Calculated properties

## tetragonal AgAuIr2Sn8 (I4/mmm)
DFT-LDA results
remark: doubtful: it includes the strain energy of another functional's geometry
energy of mixing from IrAuSn4 and IrAgSn4 in the P4/mmm structure: 0.597 meV/atom